sX-LDA predicts that MgAu$_2$ in P6$_3$/mmc, hexagonal (lattice fixed to that of Au$_2$Al) has a calculated band gap of 0.00 eV. HSE gives Ti$_3$Sb$_4$ in I4/mmm, tetragonal (remark: doubtful: it includes the strain energy of another functional's geometry) an E$_f$ of -0.39 eV/atom. GGA-PBEsol gives Sr6TeS4Se in C2/m (at 1 GPa) a hole effective mass (harmonic mean over directions) of 0.474 m0. r²SCAN predicts that AlCuLuBaO$_5$ in P4mm, tetragonal (lattice fixed to that of BaLuCuFeO$_5$) has an average nearest-neighbor distance ⟨d$_{NN}$⟩ of 2.044 Å and an Al-site bond length averaged over the 5 nearest neighbours of 1.936 Å.